* zinc-blende SiC, Cr_{Si}, 3C polytype, charge +1, spin 1/2, about D2d symmetry, nucleus: C with 1 Cr at 1.90 Å and 3 Si at 1.90 to 1.92 Å, 1.9 Å from the atom with the most spin, mean of 4 alike: DFT-HSE06 isotropic HFCC for ¹³C -30.0 MHz, axial component b of the carbon-13 hyperfine tensor (A∥ = a + 2b) 2.81 MHz, integrated spin magnetization in the atom's Voronoi volume -0.060 electrons, net s-electron spin within the atom's projector augmented-wave sphere -0.006 electrons, atomic p spin population ρp (PAW sphere) -0.044 electrons
* diamond (C), Ga_{C}, charge 0, spin 1/2, about C3v symmetry, nucleus: C with 4 C at 1.53 to 1.55 Å, 2.34 Å from the atom with the most spin, mean of 3 alike: DFT-HSE06 isotropic HFCC for ¹³C 20.7 MHz, axial component b of the carbon-13 hyperfine tensor (A∥ = a + 2b) 6.02 MHz, integrated spin magnetization in the atom's Voronoi volume 0.042 electrons, net s-electron spin within the atom's projector augmented-wave sphere 0.004 electrons, atomic p spin population ρp (PAW sphere) 0.030 electrons